First-principles data

Formula	Space group	Case	Functional	Remark	Result
ZrSnSi₂O₈	P2/c	2 + 2 superlattice	DFT-PBEsol	-	strong-absorption onset (α = 10 μm⁻¹) 3.874 eV; optical reflectivity at a wavelength of 589 nm 14.31 %; 589 nm refractive index 2.217; 589 nm extinction coefficient 0.000; 193 nm refractive index 2.456; 193 nm extinction coefficient 0.574
NbNiGe	Pnma	-	DFT-r2SCAN	-	formation energy per atom -0.54 eV per atom
TiSnSe₄	C2/m	-	HSE06+D3(BJ)	doubtful: it includes the strain energy of another functional's geometry	formation energy per atom -0.78 eV per atom
Zr₂CoNiGe₂	P2₁/c	2 + 2 superlattice	DFT-PBEsol	-	volume 15.1 Å3/atom
BaCaHg₂Ge₂	P-3m1	1 + 1 superlattice	DFT-r2SCAN	-	volume 27.0 Å3/atom
ZnSnTe₂	P-3m1	3 + 3 superlattice	SG4	-	formation energy per atom -0.22 eV per atom
TaWRh₄Ni₂	Amm2	3 + 3 superlattice	DFT-HSE06	-	computed bandgap energy 0.00 eV
TbYCuInC	Pmmm	1 + 1 superlattice	DFT-PBEsol	-	average distance from Tb to its 2 nearest neighbors 2.470 angstrom